Q: What does BEEF-vdW give for hexagonal Cu$_{2}$ZrSn in No. 194?
A: The net magnetic moment μ is 0.00 Bohr magnetons per atom.

Task: estimate the r2SCAN result for monoclinic Zn$_{2}$Ni$_{3}$SnO$_{8}$ in No. 12.
Answer: net magnetic moment μ 0.29 Bohr magnetons per atom

Q: What does rev-vdW-DF2 give for monoclinic CaGa$_{8}$Ge$_{3}$Br$_{32}$ in No. 12?
A: The net magnetic moment μ is 0.00 Bohr magnetons per atom.

Task: estimate the r²SCAN+rVV10 result for chalcopyrite ZnSnAs2 in I-42d.
Answer: net magnetic moment μ 0.00 Bohr magnetons per atom